formula; space group; functional; result
Ni3Cu3Zn2B; P-62m, no. 189; r²SCAN; "elastic constant (C11) 236 GPa; elastic constant (C12) 142 GPa; elastic constant (C13) 137 GPa; elastic constant (C33) 202 GPa; elastic constant (C44) 85.4 GPa"
MnRh2Cu; P4/mmm, no. 123; r²SCAN; "interband ε2 (3 eV) 18; interband ε2 (5 eV) 5.8"
Ba2Au6GaGe; Immm, no. 71; r²SCAN; "states at the Fermi level per eV per atom of its element (Ba 5d) 0.42; states at the Fermi level per eV per atom of its element (Au 5d) 0.049; states at the Fermi level per eV per atom of its element (Ga 4s) 0.048; states at the Fermi level per eV per atom of its element (Ga 4p) 0.30; states at the Fermi level per eV per atom of its element (Ge 4s) 0.067; states at the Fermi level per eV per atom of its element (Ge 4p) 0.31"
Y3ScAs4; Cmmm, no. 65; r²SCAN; "shear modulus 57.6 GPa; Young's modulus 141 GPa; Poisson ratio 0.22; density 5.36 g/cm³; hydrostatic bulk modulus 83.3 GPa; universal anisotropy index 0.40"